Ge2SbTe4 in P-1, Cl at the Te position (Cl_Te) (5-fold site), site fraction 1/20 | r2SCAN (remark: doubtful: it includes the strain energy of another functional's geometry) | substitution energy E_sub -1.14 eV
MoMgF6 in C2/m, 2D sheet, 1-layer-thick film | HSE03 | net magnetic moment μ 0.25 μ_B/atom
Ni3Ru4 (001) in C2/m, film thickness 15.2 Å | LDA | electronic density of states near the Fermi level (within about 0.2 eV) 1.188 states/eV per atom
NbCrN in P4/nmm, (110) surface, 4.2 Å film | mBEEF (remark: doubtful: it includes the strain energy of another functional's geometry) | surface energy per unit area 1.97 J/m^2
CZGSe in Fmm2 | AK13 | strong-absorption onset (α = 10 μm⁻¹) 1.325 eV | R(589 nm) 22.34 % | refractive index n (λ = 589 nm) 2.593 | optical constant k at λ = 589 nm 0.669 | refractive index n (λ = 193 nm) 2.196 | optical constant k at λ = 193 nm 1.580
Al6CrHf in P4/mmm, Mo at the Cr position (Mo_Cr), site fraction 1/4 | r2SCAN | cell length a 3.879 Å | cell parameter along the c axis 8.459 Å | mean distance between the dopant and its 12 nearest neighbours 2.780 Å | atomic volume change ΔΩ/Ω0 0.302 %
RuTiBa2O6 in P4/mmm, neutral O self-interstitial (O_i), relative to the pure elements, supercell of 30 atoms | LDA (remark: doubtful: it includes the strain energy of another functional's geometry) | formation energy 1.24 eV
GaInSTe in P-3m1 | MACE-MPA-0+D3(BJ) (machine-learned potential) (remark: without LO-TO splitting) | ω_max(Γ) 255 cm^-1
CeBaN2 in P6_3/mmc | HSE06 | calculated band gap Eg 1.43 eV
MgSbSe2I (100) in C2/m, film thickness 19.8 Å | HSE06 | ionization potential 5.88 eV
BiInSe3 in Pnma, (010) surface, 6.1 Å film | HSE12s (remark: doubtful: the step to a band edge, which was taken from another method's bands, may not hold here) | calculated direct band gap 2.227 eV
Sn2V4Nb3 in P-3m1 | PET-MAD-S 1.6 (machine-learned potential) | enthalpy of formation -0.09 eV atom⁻¹
BiPt2Sb in P-6m2, neutral Pt self-interstitial (Pt_i), 32 atoms per supercell | HSE06 | electronic density of states near the Fermi level (within about 0.4 eV) 0.430 states/eV per atom
InPd6Sb in P-6m2 | PBEsol | electronic density of states near the Fermi level (within about 0.4 eV) 0.469 states/eV per atom
MnMoF5 in C2/c, neutral F vacancy (V_F) (site 2 of 3), relative to the pure elements, supercell of 28 atoms | vdW-DF-C09 (remark: doubtful: it includes the strain energy of another functional's geometry) | formation energy 5.09 eV
1T-titanium(IV) sulfide, Cd at the Ti position (Cd_Ti), site fraction 1/9 | rVV10 | substitution energy E_sub 4.75 eV